Calculated properties

Q: What does HSE06+rVV10 on r2SCAN+rVV10 geometries give for one Pd atom on free-standing pristine monolayer 1T-PtSe2 (where it lands, in a periodic sheet of 48 atoms)?
A: The HOMO level, with the atom-side vacuum level as zero is -5.61 eV and the LUMO energy referenced to vacuum at the atom-bearing face is -4.29 eV.

Task: estimate the r2SCAN ΔSCF on r2SCAN+rVV10 geometries result for an O atom (in C3H7Cl2HfO; bonded to C and Hf) of the adsorbed product of the step O-HfCl3* + iPrOH → O-HfCl2(OiPr)* + HCl (earlier: HfCl4 binds at O-H and loses Cl as HCl) on α-cristobalite SiO2(101) with 4.9 single silanols per nm² (coverage 0.61 per nm²) (remark: not checked against measurements; the product may have lower forms).
Answer: core-level O 1s binding-energy shift (relative to O bonded to H and C in gaseous iPrOH) -1.51 eV, initial-state part of the O 1s shift (relative to O bonded to H and C in gaseous iPrOH) 0.58 eV and final-state (screening) part of the O 1s shift (relative to O bonded to H and C in gaseous iPrOH) -2.09 eV

Task: estimate the CCSD(T)//ωB97X-D3(BJ) result for the gas-phase dissociative electron attachment e⁻ + InMe2I → InMeI + CH3⁻ (remark: not checked against measurements).
Answer: thermodynamic threshold energy at 0 K 2.57 eV

Q: What does PBE0-D3(BJ)//ωB97X-D3(BJ) give for the gas-phase ion-pair formation e⁻ + AsO2 → AsO⁺ + O⁻ + e⁻ (remark: not checked against measurements)?
A: The thermodynamic threshold energy at 0 K is 10.74 eV.

Q: What does HSE06 + Boltzmann transport with a constant mean free path give for Ta2La3N6 (space group I4/mmm) (r2SCAN structure) (remark: the same calculation in r2SCAN missed its lab check; so anisotropic that a polycrystal's value can lie far from the mean; numerically unsure, as it hardly conducts in one direction)?
A: The low-field Hall coefficient R_0 for H ∥ a at T = 295 K is -7.95 ×10⁻¹⁰ m³/C, the 295 K low-field ordinary Hall coefficient (B along c, electrons negative, holes positive) is -12.8 ×10⁻¹⁰ m³/C and the directionally averaged low-field Hall coefficient R_0 at T = 295 K is -9.55 ×10⁻¹⁰ m³/C.

Q: What does r2SCAN+rVV10//rev-vdW-DF2 give for CH2CCCHCHC* → CHCCCHCHC* + H* on Rh(211) (remark: the same calculation in rev-vdW-DF2 missed its lab check; the slab's lower magnetic state isn't used)?
A: The E_a from the adsorbed reactant is 0.69 eV.

Task: estimate the optB88-vdW//rev-vdW-DF2 result for CH3CHCH2 adsorbed on RhAl(110) exposing both Al and Rh atoms (remark: the same calculation in rev-vdW-DF2 missed its lab check).
Answer: surface binding energy of the adsorbate, E_b (negative if bound) -0.98 eV and formation energy (reference species: CH4(g), H2(g)) 1.82 eV

Task: estimate the RPBE//rev-vdW-DF2 result for the reaction Ti(CH3CH(CH3)O)3(CH3C(CH3)O)* → Ti(CH3CH(CH3)O)3* + CH3C(CH3)O* on N/Ti-terminated TiN(100).
Answer: E_a from the adsorbed reactant 0.99 eV